oxidative addition Ni(PF3)3(g) + NH3(g) → NiH(NH2)(PF3)3(g) by ωB97X-D3(BJ) (remark: a species has a lower, rearranged form; a species is a high-lying triplet, not what would really form) → Hirshfeld atomic charge q(Ni) in the product -0.04 e
oxidative addition NiCl2(g) + NH3(g) → NiH(NH2)Cl2(g) by ωB97X-V (remark: spin-contaminated; a species has a lower, rearranged form) → Hirshfeld atomic charge q(Ni) in the product 0.28 e